DFT results

## InGaSe₃ (Cc, no. 9), (010) surface plane, 6.0 Å film
hybrid DFT (HSE06) results
mean distance to the closest neighbouring atom: 2.415 Å
z_max − z_min of the slab's atomic positions: 4.905 Å
minimum distance between any two atoms: 2.364 Å

## Au₅Ga₂Pb₂ (C2/m, no. 12)
DFT (r2SCAN) results
crystal density: 13.29 g/cm^3
mean distance to the closest neighbouring atom: 2.681 Å
lattice constant a: 13.49 Å
unit-cell edge length b: 3.986 Å
c-axis length: 9.742 Å
conventional-cell β: 132.8 deg